Calculated properties

gaseous CuF(hfac), name: fluoro(hexafluoroacetylacetonato)copper | ωB97M-V//ωB97X-D3(BJ) (remark: not checked against measurements; the double hybrid and the other functionals disagree) | EA_vert 2.52 eV | vertical photodetachment energy of the anion 4.02 eV
gaseous Fe(acac)3, name: tris(acetylacetonato)iron | r²SCAN-D4//ωB97X-D3(BJ) (remark: not checked against measurements) | EA_vert 1.37 eV | vertical photodetachment energy of the anion 1.90 eV